First-principles data

crystal & symmetry & functional & result \\
\hline
monoclinic NaLi$_3$Np$_2$S$_6$ & C2/m, no. 12 & r2SCAN & electron mass (at 21° from [101]) 16 m_e; electron mass (along b) 29 m_e \\
Li3NpBr8 & C2/m & r²SCAN+rVV10 & electron mass (along b) 2.8 m_e; electron mass (at 4° from a) 13 m_e \\
monoclinic Cs$_3$Mg$_2$PaS$_6$ & C2/m, no. 12 & r²SCAN+rVV10 & electron mass (at 10° from [101]) 44 m_e \\
tetragonal GaTiVO$_6$ & P4$_2$nm, no. 102 & r2SCAN & electron mass (in the ab plane) 4.3 m_e; electron mass (along c) 1.6 m_e \\
triclinic C$_{10}$H$_{13}$NO$_3$ & P-1, no. 2 & r²SCAN+rVV10 & electron mass (at 24° from [110]) 2.0 m_e; electron mass (at 8° from [1−10]) 7.4 m_e; electron mass (at 4° from the normal to the ab plane) 15 m_e \\
KBi(SO4)Cl2 & P212121 & r2SCAN & electron mass (along c) 1.9 m_e; electron mass (along a) 2.7 m_e; electron mass (along b) 5.0 m_e \\
orthorhombic GeO & P2$_1$2$_1$2$_1$, no. 19 & r2SCAN & electron mass (along b) 0.30 m_e; electron mass (along a) 0.71 m_e; electron mass (along c) 1.3 m_e \\
KTlGeS3 & C2/m & r²SCAN+rVV10 & electron mass (along b) 0.66 m_e; electron mass (at 2° from [10−1]) 1.0 m_e; electron mass (at 21° from the normal to the ab plane) 3.1 m_e \\
cadmium scandium protactinium oxide (Cd2ScPaO6) & R3, No. 146 & r2SCAN & electron mass (in the ab plane) 0.52 m_e; electron mass (along c) 0.57 m_e \\
rhombohedral Na$_2$LiCrBr$_6$ & R3, no. 146 & r²SCAN+U+rVV10 & electron mass (in the ab plane) 9.3 m_e; electron mass (along c) 6.5 m_e \\
triclinic Cu$_3$ZnV$_4$O$_{14}$ & P1, no. 1 & r2SCAN & electron mass (at 6° from c) 2.2 m_e; electron mass (at 6° from [1−10]) 3.0 m_e; electron mass (at 19° from [110]) 15 m_e \\
monoclinic C$_8$H$_7$NO$_3$S & P2$_1$/m, no. 11 & r²SCAN+rVV10 & electron mass (at 3° from the normal to the bc plane) 5.4 m_e; electron mass (along b) 5.8 m_e; electron mass (at 3° from c) 14 m_e \\